r2SCAN meta-GGA gives MgHgZn2Te4 (space group Aem2) a theoretical VBM–CBM gap of 1.25 eV.
HSE06 hybrid DFT predicts that CsRbLi$_{2}$Br$_{4}$ (space group Imm2) (+2.4% shear, axes [100] and [010]) has a theoretical VBM–CBM gap of 5.31 eV.
vdW-DF3-opt2 predicts that C$_{5}$H$_{4}$N$_{2}$Se$_{2}$ (space group P2$_{1}$/m) (biaxial ε$_{∥}$ = +2%, (010) plane) has a theoretical VBM–CBM gap of 0.00 eV.
r2SCAN+D3(BJ) predicts that orthophosphoric acid (space group Cm) has a theoretical VBM–CBM gap of 6.57 eV.
HSE06+D3(BJ) gives Hf4Se5S3 (space group Pm) a theoretical VBM–CBM gap of 0.96 eV.
rev-vdW-DF2 gives Ba4SiGe3 (space group Cm) (-0.8% uniaxial strain along [010]) a theoretical VBM–CBM gap of 0.00 eV.
LAK predicts that Ta2Cr3C2N3 (space group P3m1) (on the lattice of Ta2Mo3C2N3) has a theoretical VBM–CBM gap of 0.00 eV.
DFT (PBEsol) predicts that HfFe$_{5}$ (space group F$\bar{4}$3m) (biaxial ε$_{∥}$ = -2%, (001) plane) has a theoretical VBM–CBM gap of 0.00 eV.
HSE06 hybrid DFT predicts that Li$_{4}$SnSiS$_{6}$ (space group Cm) has a theoretical VBM–CBM gap of 2.53 eV.
HSE06 hybrid DFT gives InGa$_{6}$As$_{7}$ (space group R3m) (biaxial ε$_{∥}$ = -1.6%, (0001) plane) a theoretical VBM–CBM gap of 1.02 eV.
DFT (PBEsol) gives Au2PbSb (space group P4/mmm) a theoretical VBM–CBM gap of 0.00 eV.
r2SCAN meta-GGA predicts that Cd$_{3}$ZnTe$_{2}$Se$_{2}$ (space group P1) has a theoretical VBM–CBM gap of 1.22 eV.